Fe2PtNiN (P4/mmm, tetragonal), Cd_Ni center, 1/6 substitution by HSEsol -> net μ_spin per cell 39.7 μB, maximum local spin moment 3.257 μB
InSnSb (P63mc), (11-20) surface, 4.2 Å film by HISS -> theoretical band gap 0.00 eV
SnGa2O4 (Ama2), Cl substituting for O (site 1 of 3), 1 in 24 by DFT-r2SCAN -> unit-cell parameter a 8.595 Å, lattice parameter b 9.644 Å, c lattice constant 5.208 Å, average distance from the dopant site to its 2 nearest neighbors 2.547 Å, relative change in mean atomic volume 3.387 %
ordered Zr0.5Ti0.5As(11-20) surface (P6_3mc, hexagonal), d_slab = 3.7 Å by DFT-r2SCAN -> average nearest-neighbor distance ⟨d_NN⟩ 2.534 Å, vertical distance between the film's topmost and bottommost nuclei 2.434 Å, smallest interatomic separation 2.501 Å
FePdNi3 (P-1, triclinic) by r²SCAN-L -> D(E) averaged from about 0.4 eV below to about 0.4 eV above E_F 0.899 states/eV per atom, spin polarisation in the vicinity of the Fermi level -63.40 %, maximum local spin moment 2.964 μB
Ca2MnN3 (P-1) by DFT-r2SCAN -> D(E) averaged from about 0.4 eV below to about 0.4 eV above E_F 0.222 states/eV per atom, spin polarisation in the vicinity of the Fermi level 89.36 %, maximum local spin moment 0.785 μB
Ba7In3O2 (P2/m), La substituting for Ba (site 3 of 4), 1 in 14 by DFT-PBEsol -> D(E) averaged from about 0.4 eV below to about 0.4 eV above E_F 0.562 states/eV per atom
CaNb2Ru3 (P4/mmm, tetragonal), Zr_Nb center, 1/8 substitution by DFT-PBEsol -> D(E) averaged from about 0.4 eV below to about 0.4 eV above E_F 0.511 states/eV per atom
ordered Sn0.5Ge0.5Se2 (P-42c, tetragonal), V_Se⁰ center, 24-atom cell, μ_i = μ_i(pure element) by DFT-PBEsol -> formation energy E_f 1.11 eV
BaSe2S(100) surface (P-42_1m, tetragonal), d_slab = 14.1 Å by DFT-HSE06 -> theoretical lowest direct band-gap energy E_dir 2.001 eV
Na3Mn2SbO6 (C2/m, monoclinic) by DFT-r2SCAN -> maximum local spin moment 4.380 μB
ZnReF6(11-20) surface (R-3, rhombohedral), d_slab = 7.8 Å by DFT-HSE06 -> electron affinity 4.42 eV
BaLaCuS3 (Pnma, orthorhombic), Cl_S center (site 1 of 3), 1/24 substitution by DFT-r2SCAN -> theoretical maximum gap around the Fermi energy 1.272 eV, theoretical gap between the highest occupied and lowest unoccupied levels 0.000 eV
Ta2Ge (I4/mcm, tetragonal), N_i⁰ center, 24-atom simulation cell, Ta-rich chemical potentials by DFT-r2SCAN -> formation energy E_f -0.48 eV
Ca2Zn3Ge(110) surface (Pmc2_1, orthorhombic), d_slab = 7.6 Å by DFT-HSE06 -> D(E) averaged from about 0.2 eV below to about 0.2 eV above E_F 0.443 states/eV per atom
Y2Zn2In (P4/mbm, tetragonal) by DFT (LDA) -> D(E) averaged from about 0.4 eV below to about 0.4 eV above E_F 0.785 states/eV per atom
HfIrGe(100) surface (Pnma, orthorhombic), d_slab = 9.7 Å by DFT-HSE06 -> vacuum work function 3.10 eV
K2MnH6 (Fm-3m, cubic), Bi_Mn center, 1/4 substitution by PBEsol+SOC -> theoretical maximum gap around the Fermi energy 1.130 eV, theoretical gap between the highest occupied and lowest unoccupied levels 0.000 eV
Ba5Mg4Ga(110) surface (P4/mmm, tetragonal), d_slab = 8.8 Å by DFT (LDA) -> vacuum work function 2.79 eV
Yb3Si5 (P31m, trigonal), In_Si center (3-fold site), 1/15 substitution by DFT-PBEsol (remark: doubtful) -> D(E) averaged from about 0.4 eV below to about 0.4 eV above E_F 3.228 states/eV per atom
ordered Sr0.75Ca0.25S (Cmmm, orthorhombic), N_S center (next to 1 Ca and 5 Sr), 1/16 substitution by r²SCAN+D3(BJ) -> theoretical maximum gap around the Fermi energy 1.209 eV, theoretical gap between the highest occupied and lowest unoccupied levels 1.209 eV
ordered InP0.25As0.75(010) surface (Cm, monoclinic), d_slab = 6.4 Å by DFT-HSE06 -> theoretical lowest direct band-gap energy E_dir 1.464 eV
Ta6WMo5 (Immm, orthorhombic) by EAM (force field) -> bulk modulus 221 GPa
Zr3CoSi3 (C2/m, monoclinic), Ta_Zr center (7-fold site), 1/18 substitution by DFT-r2SCAN -> D(E) averaged from about 0.4 eV below to about 0.4 eV above E_F 0.507 states/eV per atom